Computed values

When the initial uptake of WCl5 after the inhibitor aniline (100 Pa; a layer with a one-molecule gap in each cell wherever it stays) on bare W(110) surface relative to amorphous SiO₂ with 4.1 OH nm⁻² (10 Pa precursor partial pressure) is calculated with transition-state theory on rev-vdW-DF2//r2SCAN+rVV10 (no better than guessing on published processes) (remark: this method missed its lab check on sticking probabilities; first steps on ideal surfaces, not a film's selectivity; one patch of a glass that a learned potential made; the slab has a lower form; this approach missed its lab check on selectivity; uptake on W(110) may be too high), the log10 of the uptake rate on W(110) over that on SiO2 (250 °C) is 1.3, the log10 of the uptake rate on W(110) over that on SiO2 (400 °C) is 2.0 and the log10 of the uptake rate on W(110) over that on SiO2 (550 °C) is 2.3.